Computed values

When the gas-phase reaction Ge(OH) → Ge + OH is calculated with a collision-limit estimate on ωB97M(2)//PBE0-D3(BJ) (remark: not checked against measurements), the log10 of an upper bound on the high-pressure rate constant in s⁻¹ (200 °C) is -30.0, the log10 of an upper bound on the high-pressure rate constant in s⁻¹ (300 °C) is -22.1 and the log10 of an upper bound on the high-pressure rate constant in s⁻¹ (400 °C) is -16.5.
We ran a collision-limit estimate on r²SCAN-D4//PBE0-D3(BJ) on the gas-phase reaction MnCp(C2H4)(CO)2 → MnCp(C2H4)(CO) + CO (remark: not checked against measurements) and found that its log10 of an upper bound on the high-pressure rate constant in s⁻¹ (200 °C) is -1.2, its log10 of an upper bound on the high-pressure rate constant in s⁻¹ (300 °C) is 2.3 and its log10 of an upper bound on the high-pressure rate constant in s⁻¹ (400 °C) is 4.8.
We ran a collision-limit estimate on ωB97M(2)//PBE0-D3(BJ) on the gas-phase reaction Sb(SiH3)3 → Sb(SiH3)2 + SiH3 (remark: not checked against measurements) and found that its log10 of an upper bound on the high-pressure rate constant in s⁻¹ (200 °C) is -9.5, its log10 of an upper bound on the high-pressure rate constant in s⁻¹ (300 °C) is -4.6 and its log10 of an upper bound on the high-pressure rate constant in s⁻¹ (400 °C) is -1.1.
We ran a collision-limit estimate on ωB97M-V//PBE0-D3(BJ) on the gas-phase reaction LaCp2(NCO) → LaCp2 + NCO (remark: not checked against measurements) and found that its log10 of an upper bound on the high-pressure rate constant in s⁻¹ (200 °C) is -40.3, its log10 of an upper bound on the high-pressure rate constant in s⁻¹ (300 °C) is -30.2 and its log10 of an upper bound on the high-pressure rate constant in s⁻¹ (400 °C) is -23.2.
We ran a collision-limit estimate on ωB97M(2)//PBE0-D3(BJ) on the gas-phase reaction TaF5(AsH3) → TaF5 + AsH3 (remark: not checked against measurements) and found that its log10 of an upper bound on the high-pressure rate constant in s⁻¹ (200 °C) is 12.2.
We ran a collision-limit estimate on r²SCAN-D4//PBE0-D3(BJ) on the gas-phase reaction AuMe(CNMe) → AuMe + CNMe (CNMe: methyl isocyanide) (remark: not checked against measurements) and found that its log10 of an upper bound on the high-pressure rate constant in s⁻¹ (200 °C) is -3.1, its log10 of an upper bound on the high-pressure rate constant in s⁻¹ (300 °C) is 0.5 and its log10 of an upper bound on the high-pressure rate constant in s⁻¹ (400 °C) is 3.0.
When the gas-phase reaction [Pb(NH2)2]2 → 2 Pb(NH2)2 is calculated with a collision-limit estimate on ωB97M-V//PBE0-D3(BJ) (remark: not checked against measurements), the log10 of an upper bound on the high-pressure rate constant in s⁻¹ (200 °C) is 3.5, the log10 of an upper bound on the high-pressure rate constant in s⁻¹ (300 °C) is 6.3 and the log10 of an upper bound on the high-pressure rate constant in s⁻¹ (400 °C) is 8.3.
We ran a collision-limit estimate on ωB97M-V//PBE0-D3(BJ) on the gas-phase reaction PCl2(OtBu) → PCl2 + OtBu (remark: not checked against measurements) and found that its log10 of an upper bound on the high-pressure rate constant in s⁻¹ (200 °C) is -20.2, its log10 of an upper bound on the high-pressure rate constant in s⁻¹ (300 °C) is -13.2 and its log10 of an upper bound on the high-pressure rate constant in s⁻¹ (400 °C) is -8.4.
When the gas-phase reaction TeH(SMe) → TeH + SMe is calculated with a collision-limit estimate on ωB97M(2)//PBE0-D3(BJ) (remark: not checked against measurements; spin-orbit coupling is treated only roughly), the log10 of an upper bound on the high-pressure rate constant in s⁻¹ (200 °C) is -5.8, the log10 of an upper bound on the high-pressure rate constant in s⁻¹ (300 °C) is -1.9 and the log10 of an upper bound on the high-pressure rate constant in s⁻¹ (400 °C) is 0.9.
When the gas-phase reaction [In(OiPr)3]2 → 2 In(OiPr)3 is calculated with a collision-limit estimate on ωB97M(2)//PBE0-D3(BJ) (remark: not checked against measurements), the log10 of an upper bound on the high-pressure rate constant in s⁻¹ (200 °C) is -6.0, the log10 of an upper bound on the high-pressure rate constant in s⁻¹ (300 °C) is -1.5 and the log10 of an upper bound on the high-pressure rate constant in s⁻¹ (400 °C) is 1.6.
We ran a collision-limit estimate on r²SCAN-D4//PBE0-D3(BJ) on the gas-phase reaction Ga(NEt2) → Ga + NEt2 (remark: not checked against measurements) and found that its log10 of an upper bound on the high-pressure rate constant in s⁻¹ (200 °C) is -14.9, its log10 of an upper bound on the high-pressure rate constant in s⁻¹ (300 °C) is -9.4 and its log10 of an upper bound on the high-pressure rate constant in s⁻¹ (400 °C) is -5.5.
When the gas-phase reaction RhCp(cod) → RhCp + cod (cod: 1,5-cyclooctadiene) is calculated with a collision-limit estimate on r²SCAN-D4//PBE0-D3(BJ) (remark: not checked against measurements), the log10 of an upper bound on the high-pressure rate constant in s⁻¹ (200 °C) is -21.8, the log10 of an upper bound on the high-pressure rate constant in s⁻¹ (300 °C) is -14.4 and the log10 of an upper bound on the high-pressure rate constant in s⁻¹ (400 °C) is -9.3.
When the gas-phase reaction PCl2(NHtBu) → PCl2 + NHtBu is calculated with a collision-limit estimate on ωB97M-V//PBE0-D3(BJ) (remark: not checked against measurements), the log10 of an upper bound on the high-pressure rate constant in s⁻¹ (200 °C) is -16.2, the log10 of an upper bound on the high-pressure rate constant in s⁻¹ (300 °C) is -9.9 and the log10 of an upper bound on the high-pressure rate constant in s⁻¹ (400 °C) is -5.5.
We ran a collision-limit estimate on r²SCAN-D4//PBE0-D3(BJ) on the gas-phase reaction BCpCl2 → BCpCl + Cl (remark: not checked against measurements) and found that its log10 of an upper bound on the high-pressure rate constant in s⁻¹ (200 °C) is -34.9, its log10 of an upper bound on the high-pressure rate constant in s⁻¹ (300 °C) is -25.9 and its log10 of an upper bound on the high-pressure rate constant in s⁻¹ (400 °C) is -19.5.
When the gas-phase reaction TaF5(thf) → TaF5 + THF (thf: tetrahydrofuran) is calculated with a collision-limit estimate on ωB97M(2)//PBE0-D3(BJ) (remark: not checked against measurements), the log10 of an upper bound on the high-pressure rate constant in s⁻¹ (200 °C) is 4.3, the log10 of an upper bound on the high-pressure rate constant in s⁻¹ (300 °C) is 6.7 and the log10 of an upper bound on the high-pressure rate constant in s⁻¹ (400 °C) is 8.4.
When the gas-phase reaction Sc(tfac)3 → Sc(tfac)2 + tfac (tfac: trifluoroacetylacetonato) is calculated with a collision-limit estimate on ωB97M-V//PBE0-D3(BJ) (remark: not checked against measurements; the functionals disagree widely), the log10 of an upper bound on the high-pressure rate constant in s⁻¹ (200 °C) is -33.1, the log10 of an upper bound on the high-pressure rate constant in s⁻¹ (300 °C) is -23.6 and the log10 of an upper bound on the high-pressure rate constant in s⁻¹ (400 °C) is -16.9.
We ran a collision-limit estimate on CCSD(T)//PBE0-D3(BJ) on the gas-phase reaction AsF3 → AsF2 + F (remark: not checked against measurements) and found that its log10 of an upper bound on the high-pressure rate constant in s⁻¹ (200 °C) is -35.4, its log10 of an upper bound on the high-pressure rate constant in s⁻¹ (300 °C) is -26.2 and its log10 of an upper bound on the high-pressure rate constant in s⁻¹ (400 °C) is -19.7.
We ran a collision-limit estimate on ωB97M-V//PBE0-D3(BJ) on the gas-phase reaction LaCp2Me → LaCp2 + Me (remark: not checked against measurements) and found that its log10 of an upper bound on the high-pressure rate constant in s⁻¹ (200 °C) is -13.7, its log10 of an upper bound on the high-pressure rate constant in s⁻¹ (300 °C) is -8.4 and its log10 of an upper bound on the high-pressure rate constant in s⁻¹ (400 °C) is -4.7.
We ran a collision-limit estimate on CCSD(T)//PBE0-D3(BJ) on the gas-phase reaction SnH3(OSiMe3) → SnH3 + OSiMe3 (remark: not checked against measurements) and found that its log10 of an upper bound on the high-pressure rate constant in s⁻¹ (200 °C) is -26.6, its log10 of an upper bound on the high-pressure rate constant in s⁻¹ (300 °C) is -18.8 and its log10 of an upper bound on the high-pressure rate constant in s⁻¹ (400 °C) is -13.3.
When the gas-phase reaction ReH(CO)5 → ReH(CO)4 + CO is calculated with a collision-limit estimate on PBE0-D3(BJ) (remark: not checked against measurements), the log10 of an upper bound on the high-pressure rate constant in s⁻¹ (200 °C) is -3.8, the log10 of an upper bound on the high-pressure rate constant in s⁻¹ (300 °C) is 0.2 and the log10 of an upper bound on the high-pressure rate constant in s⁻¹ (400 °C) is 2.9.
When the gas-phase reaction Sb(NMe2)2 → Sb(NMe2) + NMe2 is calculated with a collision-limit estimate on ωB97M-V//PBE0-D3(BJ) (remark: not checked against measurements; a ground state's spin is unsure), the log10 of an upper bound on the high-pressure rate constant in s⁻¹ (200 °C) is -2.9, the log10 of an upper bound on the high-pressure rate constant in s⁻¹ (300 °C) is 1.0 and the log10 of an upper bound on the high-pressure rate constant in s⁻¹ (400 °C) is 3.8.
When the gas-phase reaction AlMe2Cl(py) → AlMe2Cl + pyridine (py: pyridine) is calculated with a collision-limit estimate on CCSD(T)//PBE0-D3(BJ) (remark: not checked against measurements), the log10 of an upper bound on the high-pressure rate constant in s⁻¹ (200 °C) is 4.6, the log10 of an upper bound on the high-pressure rate constant in s⁻¹ (300 °C) is 7.1 and the log10 of an upper bound on the high-pressure rate constant in s⁻¹ (400 °C) is 8.7.
We ran a collision-limit estimate on r²SCAN-D4//PBE0-D3(BJ) on the gas-phase reaction AlCl3(NHMe2) → AlCl3 + HNMe2 (remark: not checked against measurements) and found that its log10 of an upper bound on the high-pressure rate constant in s⁻¹ (200 °C) is -1.3, its log10 of an upper bound on the high-pressure rate constant in s⁻¹ (300 °C) is 2.1 and its log10 of an upper bound on the high-pressure rate constant in s⁻¹ (400 °C) is 4.6.
When the gas-phase reaction Ti(nPr)(OMe)3 → Ti(OMe)3 + nPr is calculated with a collision-limit estimate on r²SCAN-D4//PBE0-D3(BJ) (remark: not checked against measurements), the log10 of an upper bound on the high-pressure rate constant in s⁻¹ (200 °C) is -3.1, the log10 of an upper bound on the high-pressure rate constant in s⁻¹ (300 °C) is 1.2 and the log10 of an upper bound on the high-pressure rate constant in s⁻¹ (400 °C) is 4.3.